Simulation summary

* ScYTl₂Te₃S [Pm, monoclinic]: optB88-vdW (remark: doubtful: it includes the strain energy of another functional's geometry) ΔEf -1.17 eV atom⁻¹